- CoFeN₂ (P4̄m2), double counting: fixed, bands: r2scan, kelvin: 600, wavelength: 5000: r²SCAN+DMFT at 600 K with no U on the anions and a fixed double counting band gap in the paramagnetic state (DMFT optics) 0.0 eV, 5000 nm optical reflectivity within DMFT 91 %, α(5000 nm) from DMFT 40.7 per μm, DMFT optical conductivity integrated up to 0.5 eV, normalized to the band-structure value 90 %, DMFT solar absorptance of a flat surface 30 %, light transmittance τ_v (metal film, thickness 10 nm, DMFT) 22 %
- Sc₂Si₂Se (P6̄m2): r2SCAN volume 19 Å^3/atom
- ordered Hf₀.₅Ti₀.₅N (R3̄m): r2SCAN volume 11 Å^3/atom
- Zn₄B₆O₁₃ (I4̄3m): r2SCAN net magnetic moment μ 0.0 Bohr magnetons per atom
- CuZn2Au3Si2Te8 (P-4): HSE06 ΔH_f -0.2 eV/atom
- AuGaTe₂(211) surface (P4₂/mbc): r²SCAN+rVV10 γ_surf 0.4 J m-2
- Cs₃CdGaO₄ (P2₁2₁2₁): r2SCAN rigidity modulus 13 GPa, elastic modulus 35 GPa
- TaOBr₃ (P2₁/m): r2SCAN crystallographic density D_x 4.75 g/cc, formation energy with respect to competing phases 34 meV per atom, cohesive energy of the solid 4.59 eV/atom
- InAl11O17 (P63/mmc): r2SCAN absolute ratio of negative- to positive-Grüneisen mode contributions to thermal expansion at 300 K, calculated with r²SCAN 4 %, orientationally averaged coefficient of linear thermal expansion α_L at 300 K from fully quasiharmonic r²SCAN calculations 5.8 ×10⁻⁶ K⁻¹
- ordered Ga₀.₅Al₁.₅O₃ (Cm): r²SCAN, from the elastic constants polycrystalline longitudinal sound velocity 8.89 km/s, v_t (polycrystal) 4.92 km/s, θ_D from the elastic constants C_ij 758 K
- Pr2BC2 (C2/m), (110) surface: r2SCAN work function Φ 2.5 eV
- Sr4La5C18 (C2/c): r²SCAN, for the best-conducting or the mean polarisation lowest plasmon excitation energy (polarization-averaged or polarized along the best-conducting direction) 2.10 eV
- Gd₂ZnSiO₂ (R3m): a learned potential, on a structure that the potential relaxed and DFT didn't MLIP-relaxed volume (no DFT relaxation) 17.07 Å^3/atom, energy of formation ΔE_f from a machine-learned interatomic potential at the geometry optimized with that potential rather than DFT -2.195 eV/atom, ΔE_MLIP vs. competing phases (MLIP-relaxed, not DFT-relaxed) 149 meV per atom
- Ba₂Pd(PO₄)₂ (C2/m): a thermal average over PBEsol's bands (fitted to HSE06's) m*_cond (electrons, HSE06 bands) 2.294 m0
- Sc₂BeBSe (P6̄m2): r2SCAN net magnetic moment μ 0.0 Bohr magnetons per atom
- Sc2NiCuSnSb (Pmm2), temperature: 300: Boltzmann equation in PET-MAD, on a structure that the potential relaxed and DFT didn't average lattice thermal conductivity at 300 K from the Boltzmann transport equation with a machine-learned potential 7.67 W m-1 K-1, lattice contribution to the thermal conductivity at 300 K, maximum over all directions (Boltzmann transport, machine-learnt potential) 8.07 W m-1 K-1, lattice thermal conductivity along the least conductive direction at 300 K (BTE, machine-learned potential) 7.33 W m-1 K-1, lattice thermal conductivity anisotropy ratio κ_max/κ_min at 300 K (BTE, machine-learned potential) 1.10, mean phonon thermal conductivity κ_ph at 300 K for isotopically pure material (Boltzmann transport, machine-learned force field) 7.85 W m-1 K-1, mean relative phonon linewidth at 300 K (BTE, machine-learning potential) 0.82 %
- LaCoGe (P4/nmm): r2SCAN bulk modulus K 62 GPa
- CsGaP2 (P212121): strained cells' stresses (r²SCAN) P-wave modulus (AMSET input) 62 GPa
- LiPdPtSb (P4/nmm): r2SCAN calculated electronic band gap 0.0 eV
- La₃CuN₃ (P4/mmm): r2SCAN volume 18 Å^3/atom
- Au₂SiO₃ (Cmcm), temperature: 300: Boltzmann equation in r²SCAN (remark: relaxed again to an a axis 8% shorter than its try's) mean κ_lat at T = 300 K obtained by solving the phonon Boltzmann equation with r2SCAN force constants 5.15 W m-1 K-1, lattice thermal conductivity along the least conductive direction at 300 K (r2SCAN) 1.89 W m-1 K-1, lattice thermal conductivity anisotropy κ_max/κ_min at 300 K (r2SCAN) 5.4, mean phonon Γ/ω (r2SCAN, 300 K) 2.5 %, off-diagonal fraction κ_OD/κ_L at 300 K (BTE, r2SCAN) 3.65 %
- Sc₄TiTaMo₄C₁₀ (P2/m): r2SCAN rigidity modulus 125 GPa, elastic modulus 324 GPa
- Fe2Al3Si (Fd-3m), (311) surface: r2SCAN γ_surf 1.7 J m-2
- Zn₄BeO₅ (P2₁): TASK calculated electronic band gap 2.9 eV